First-principles data

O diffusion along the coincidence interface of Rh(111) with Al-terminated α-Al2O3(0001), matched at 3:1 surface cells, rotated by 30°, Al2O3 strained by -2.2% and -2.2% | r2SCAN meta-GGA (remark: this method missed its lab check; an idealized interface; the cell's two interfaces act on each other across the thin layer) | excess energy of O on a substitutional site over the most favorable O configuration there 0.28 eV | interstitial O energy relative to the most stable O site there 0.00 eV
O diffusion along the Σ9 (114)[1-10] symmetric tilt grain boundary in bcc Mo | DFT (PBEsol) (remark: the same calculation in r2SCAN missed its lab check) | excess energy of O on a substitutional site over the most favorable O configuration there 1.02 eV | interstitial O energy relative to the most stable O site there 0.00 eV
migration of O along a Σ3 [1-10](112) symmetric tilt grain boundary in fcc-Rh | DFT (PBEsol) (remark: the same calculation in r2SCAN missed its lab check) | excess energy of O on a substitutional site over the most favorable O configuration there 0.84 eV | interstitial O energy relative to the most stable O site there 0.00 eV
O diffusion in bulk hcp Ru | r2SCAN meta-GGA (remark: this method missed its lab check) | excess energy of O on a substitutional site over the most favorable O configuration there 0.29 eV | interstitial O energy relative to the most stable O site there 0.00 eV